{"formula": "(0001) slab in vacuum with 7 cation layers cleaved from bulk wurtzite AlN (space group P6_3mc)", "case": "2×2 cell, 3 pairs of OH⁻ (+ face) and H⁺ (− face), 1 Al → Sc per 33 Å² cell, dopants mid-film in the middle layers", "xc": "r2SCAN+rVV10", "remark": "not checked against measurements", "solution energy (taking up rock-salt ScN and giving off wurtzite AlN) [eV per Sc]": 1.470}